Simulation summary

r²SCAN+rVV10 gives the etch step (*O)SiF3 + HCl(g) → *OH + SiClF3(g) (HCl breaking the last Si-O back bond; once the site has reacted with 2 HF) on amorphous SiO2 with 4.1 F per nm² (at the Si that starts bonded to F at 1.56, F at 1.57, F at 1.57 and O at 1.60 Å, whose 1.60 Å bond breaks, 1.45 nm² cell) (remark: one patch of a glass that a learned potential made; one site of one small amorphous model; the surface is metastable, as it has a lower form) a Si-Cl distance at the transition state (a bond that the reaction forms) of 2.39 Å, a O-H distance at the transition state (a bond that the reaction forms) of 1.25 Å, a scissile Cl–H bond length in the transition structure of 1.52 Å, a scissile Si–O bond length in the transition structure of 1.74 Å and a lower limit of the transition-state imaginary vibrational frequency of 788 cm-1.
r²SCAN+rVV10 gives the reaction Cl* + SiMe3* → SiMe3Cl (ligand's removal by a reducing agent's fragment; following SiMe3Cl → SiMe3* + Cl*; the grafted Si is bonded to one Rh of the surface) on bare Rh(111) facet (surface cell area 0.99 nm²) (remark: r2SCAN+rVV10's magnetism here may be an artefact) a d(Si–Cl) at the TS (bond formed) of 2.42 Å, a d(Si–Rh) at the TS (bond cleaved) of 3.97 Å, a TS bond length r(Cl–Rh), shortest of 3 bonds broken in the reaction of 2.45 Å, a TS bond length r(Cl–Rh), longest of 3 bonds broken in the reaction of 4.52 Å and a lower limit of the transition-state imaginary frequency of 169 cm-1.